First-principles data

Task: estimate the rev-vdW-DF2 result for the sublimation Fe2(C4H14NSi2)4(s) → Fe2(C4H14NSi2)4(g) (C4H14NSi2 has SMILES C[SiH](C)[N-][SiH](C)C) (molecular solid crystallizing in P-1, primitive cell containing 1 formula unit) (remark: this method missed its lab check on differences between like compounds; the crystal's bond lengths may be wrong, to judge by measurements; this functional's sublimation energies depend on the pseudopotentials).
Answer: static sublimation energy (no vibrations) 167.9 kJ/mol, sublimation enthalpy at 298 K (estimated as the static energy minus 2RT) 162.9 kJ/mol, energy to separate the crystal into unrelaxed molecules 186.2 kJ/mol and energy change of a free molecule on relaxing from its shape in the crystal -18.4 kJ/mol

Task: estimate the transition-state theory on ωB97M-V//r²SCAN+rVV10 result for the reaction O-[C3H9Si]* + TiBr4 → O-TiBr3* + [C3H9Si]Br at a full inhibitor layer of (dimethylamino)trimethylsilane (bound by SiMe3(NMe2) + H* → SiC3H9* + C2H7N; 0.7 per nm²) on methylated amorphous SiO2 with 2.8 Si-CH3/nm² and 1.4 OH/nm² (model of SiOCH) (surface cell area 1.45 nm², p = 10 Pa) (remark: not checked against measurements; one patch of a glass that a learned potential made; the slab may have a lower form; with estimated vibrations).
Answer: log10 of the net rate per site in s⁻¹, ignoring competing reactions (250 °C) -11.9, log10 of the net rate per site in s⁻¹, ignoring competing reactions (400 °C) -9.3 and log10 of the net rate per site in s⁻¹, ignoring competing reactions (550 °C) -7.5

Q: What does HSE give for the nitrogen-on-oxygen substitutional defect in amorphous indium-gallium-zinc oxide (In:Ga:Zn molar ratio of 1:1:2) (E_F = E_CBM, chemical potentials from ½N2 and ½O2, O site with bonds of 1.90 Å to Ga, 2.08 and 2.25 Å to Zn and 2.09 Å to In before substitution) (remark: a learned potential made the glass; not checked against measurements, and a related check on crystals missed; a single hole may be bound too weakly; one site in one model)?
A: The formation energy (charge 0) is 4.66 eV.

Q: What does ωB97M-V//r²SCAN+rVV10 give for the etch step *OH + *OH → *O + H2O(g) (H2O forming from OH and a neighbouring OH; once the site has reacted with 2 HF) on TiO2 (rutile, P4₂/mnm, clean (110) surface) (cell area 1.15 nm²) (remark: not checked against measurements; other bonds change too; sensitive to the slab's thickness; the initial surface may have a lower form)?
A: The reaction energy (to the separated products, at the best site found) is 1.26 eV.

Q: What does r²SCAN+rVV10 give for a 6-atom Ta cluster on Ir(111) (lowest flat-lying form) (remark: the program warned about an electronic state)?
A: The shortest Ta-Ta distance within the cluster is 2.74 Å, the shortest distance to a surface Ir atom is 2.44 Å, the net Bader charge on the cluster is 4.48 e, the net Hirshfeld spin moment on the cluster is 3.3 μB and the adhesion energy against the free cluster frozen in this shape (positive if bound) is 28.88 eV.

Q: What does ωB97M-V without VV10//ωB97X-D3(BJ) give for gaseous AlMe2Ph (name: dimethyl(phenyl)aluminium) (remark: not checked against measurements)?
A: The mean static electronic polarizability is 18.1 Å³.

Q: What does rev-vdW-DF2//r²SCAN+rVV10 give for hexafluoroacetylacetone (enol) adsorbed on fluorinated wurtzite ZnO(10-10), with 11.9 F per nm² (intact molecule, surface coverage 0.75 nm^-2) (remark: not checked against measurements; the surface is metastable, as it has a lower form; at best metastable, as a reacted form is lower in r2SCAN+rVV10; a bond of the surface opens)?
A: The adsorption energy (negative if bound) is -0.76 eV.

Q: What does ωB97M-V//ωB97X-D3(BJ) give for gaseous ZrF4(NHMe2) (name: (dimethylamine)tetrafluorozirconium)?
A: The change in the cation's energy on relaxing from the neutral's geometry (the cation is in loosely held pieces) is -2.17 eV.

Task: estimate the LAK on r²SCAN geometries result for an H atom (of a hydroxyl; nearest O at 1.017 and 1.56 Å; its O has Ga at 1.89 Å (which has 4 O), Zn at 2.00 Å (4 O), In at 2.48 Å (6 O)) at interstitial H (charge +1; as a hydroxyl; nearest metals Zn at 2.4 Å, In at 2.6 Å, Ga at 2.6 Å, In at 2.8 Å and In at 2.9 Å) in amorphous InGaZnO4 generated with a cooling rate of 270 K/ps (remark: such values missed their lab check, which had only other elements; a learned potential made the glass).
Answer: quadrupole coupling C_Q of ²H 0.152 MHz and field-gradient asymmetry η 0.04

Q: What does ωB97M-V//ωB97X-D3(BJ) give for the reaction SiClBrI⁺(g) → SiClI(g) + Br⁺(g) (remark: not checked against measurements)?
A: The dissociation energy at 0 K is 6.28 eV.

Q: What does r²SCAN with semicore states give for an In atom (bonded to 5 O at 2.02 to 2.30 Å) in amorphous In-Ga mixed oxide with a molar In-to-Ga ratio of 1:1 (no defects, quench #3) (remark: such values missed their lab check, which had only other elements; a learned potential made the glass; the sign means little, as η is near 1)?
A: The quadrupole coupling C_Q of ¹¹⁵In is 196 MHz.

Task: estimate the ωB97X-D3(BJ) result for gaseous IrCp(CO)(PF3)⁻ (doublet, anion of: carbonyl(cyclopentadienyl)(trifluorophosphine)iridium).
Answer: Hirshfeld spin population on the carbonyl ligand 0.19 and Hirshfeld spin population on the trifluorophosphine ligand 0.14

Q: What does ωB97M-V/SMD//B3LYP-D4 give for the Si(NH2)F2-NHSiH3 + H2O reaction in aqueous solution (Si–N cleavage, silicon nitride cluster model) (associative pathway in pure water, 3 extra explicit H2O) (remark: this method missed its lab check)?
A: The electronic energy of the product complex relative to the separated reactants is -119.4 kJ/mol.

Task: estimate the GGA-PBEsol result for monoclinic (P21/c) ZrO2 with In on 12.5% of the cation sites and Nb on 12.5% of the cation sites (stress-free, one quasi-random Zr24In4Nb4O64 cell) (remark: not checked against measurements).
Answer: calculated band gap (counting any defect levels) 2.89 eV

Task: estimate the HISS result for a Si vacancy near the interface of SiO2 on Si(001) under 1.5% biaxial compression (2.1 Å into the Si from interface 1, at a site bonded to 4 Si) (remark: one site in one model; shallow levels aren't counted).
Answer: stable charge with the Fermi level at the VBM of Si 1 e and stable charge with the Fermi level at the CBM of Si -1 e

Task: estimate the transition-state theory on HSE06-D3(BJ)//r²SCAN+rVV10 result for the reaction O-H* + HfCl4 → O-HfCl3* + HCl at a full inhibitor layer of trimethoxy(propyl)silane (bound by Si(nPr)(OMe)3 + H* → SiC5H13O2* + CH4O; 1.6 per nm²) on OH-terminated amorphous Ta2O5 (4.7 OH nm⁻²) (surface cell area 1.27 nm², p = 10 Pa) (remark: not checked against measurements; one patch of a glass that a learned potential made; the slab has a lower form; with estimated vibrations).
Answer: log10 of the net rate per site in s⁻¹, ignoring competing reactions (150 °C) 3.7, log10 of the net rate per site in s⁻¹, ignoring competing reactions (250 °C) 4.1 and log10 of the net rate per site in s⁻¹, ignoring competing reactions (350 °C) 4.1

Task: estimate the GGA-PBEsol result for the SnS-type SnTe monolayer (+1% equibiaxial strain, relaxation seeded with a polar structure) (remark: not checked against measurements; it has no polar well).
Answer: lattice constant along the armchair axis 4.518 Å, lattice constant along the zigzag axis 4.518 Å, thickness between its outer atomic planes 3.12 Å, polar displacement of the metals along the armchair axis 0.060 Å, 2D stress along the armchair axis (positive if tensile) 0.67 N/m and 2D stress along the zigzag axis (positive if tensile) 0.70 N/m

Q: What does r²SCAN with spin–orbit coupling + Boltzmann transport with a constant relaxation time give for L12 NaPb3 (r2SCAN-optimized geometry) (remark: the same calculation in r2SCAN missed its lab check on Hall coefficients for a constant mean free path)?
A: The ordinary weak-field Hall coefficient at 295 K (negative if electron-like) is -2.90 ×10⁻¹⁰ m³/C.

Task: estimate the B3LYP-D4/C-PCM with no outer waters result for the [VCl6]⁻ anion in water (singlet octahedral complex).
Answer: zero-point energy 18.5 kJ/mol, harmonic wavenumber of the symmetric stretch of the bonds to V 340 cm-1 and coordination number of V 6

Q: What does r²SCAN on r²SCAN+rVV10 geometries give for reacted AlMe3 (split into C2H6Al (on F) and CH3 (on Al)) on a-Al2O3 with F coverage of 7.2 nm⁻² (θ = 0.90 nm⁻²) (remark: one small patch, and a learned potential made the glass; the surface is metastable, as it has a lower form; other products may be lower)?
A: The shift of the vacuum level by the adsorbate (relative to the adsorbate-free surface) is -0.95 eV.

Task: estimate the r²SCAN ΔSCF on r²SCAN+rVV10 geometries result for a C atom (bonded to 3 H and N; one of 6 alike) of intact adsorbed ZrCp(NMe2)3 on clean RuAl(110) surface (θ = 1.00 nm⁻²) (remark: not checked against measurements).
Answer: core-level C 1s binding-energy shift (relative to C bonded to 3 H and N in gaseous ZrCp(NMe2)3, after adding the adsorbate-free surface's work function) -0.52 eV, initial-state part of the C 1s shift (relative to C bonded to 3 H and N in gaseous ZrCp(NMe2)3, after adding the adsorbate-free surface's work function) 1.96 eV and final-state (screening) part of the C 1s shift (relative to C bonded to 3 H and N in gaseous ZrCp(NMe2)3, after adding the adsorbate-free surface's work function) -2.48 eV

Q: What does HSE06 + transition-state theory with r²SCAN prefactors give for one H sitting in an O vacancy of amorphous Ga-Zn oxide having Ga:Zn = 1:1 (averaged over sites) (remark: a learned potential made the glass; not checked against measurements)?
A: The log10 of the lowest-barrier hop's rate per second (charge +1, from H on metal to a hydroxyl, at 100 °C) is -4.9, the log10 of the lowest-barrier hop's rate per second (charge +1, from H on metal to a hydroxyl, at 250 °C) is 0.3 and the log10 of the lowest-barrier hop's rate per second (charge +1, from H on metal to a hydroxyl, at 400 °C) is 3.2.

Task: estimate the r²SCAN+rVV10 result for Al,F-codoped polar orthorhombic HfO2 (Pca2₁) with Al on 6.25% of cation sites and F on 3.12% of anion sites (σ = 0, single SQS configuration, Hf30Al2O62F2).
Answer: mean Bader charge of Al 2.60 e, mean Bader charge of Hf 2.73 e, mean Bader charge of O -1.38 e and mean Bader charge of F -0.85 e

Task: estimate the PBE0-D3(BJ)//ωB97X-D3(BJ) result for gaseous SiMeCl2 (name: dichloro(methyl)silicon) (remark: not checked against measurements).
Answer: vertical ionization energy 8.51 eV, adiabatic ionization energy 7.32 eV, vertical electron affinity 1.19 eV and anion vertical detachment energy 2.81 eV